Computed values

formula & system & theory & remark & initial-state Zn 1s core-level binding energy shift relative to the Zn average in the defect-free film [eV] & initial-state Zn 1s core-level shift (CLS) from the same atom's binding energy in the pristine structure [eV] \\
\hline
low-density amorphous InGaZnO4 (5.53 g/cm³) & Zn atom (bonded to 5 O; 3.64 Å from the defect) at an O vacancy holding one H (charge +1; as H on metal; the missing O was bonded to 2 In and 1 Zn; nearest metals In at 2.1 Å, In at 2.1 Å, Zn at 2.7 Å, Zn at 3.6 Å and Zn at 3.6 Å) & DFT-r2SCAN & not checked against measurements; a learned potential made the glass; without the cell's charged background, about 0.2 eV higher per unit of positive charge; with the core hole its sign may differ & 0.17 & 0.16 \\